{"formula": "corundum (alumina)", "case": "Cl_O–V_Al center, charge +1, spin 1/2, about C1 symmetry, nucleus: Al with 6 O at 1.82 to 2.01 Å, 1.88 Å from the atom with the most spin", "xc": "HSE06", "remark": "the ground state is unsure; the isotropic part lacks core polarization", "a_iso(²⁷Al) [MHz]": -15.3, "axial hyperfine coupling constant b of ²⁷Al with A∥ = a + 2b [MHz]": 1.62}
{"formula": "aluminum nitride", "case": "Al_N, charge +3, spin 1/2, about C1 symmetry, nucleus: Al with 3 N at 1.79 to 1.94 Å and 1 Al at 2.31 Å, 2.31 Å from the atom with the most spin", "xc": "HSE06", "remark": "this charge is never the stable one; the isotropic part lacks core polarization", "a_iso(²⁷Al) [MHz]": 111, "axial hyperfine coupling constant b of ²⁷Al with A∥ = a + 2b [MHz]": 22.9}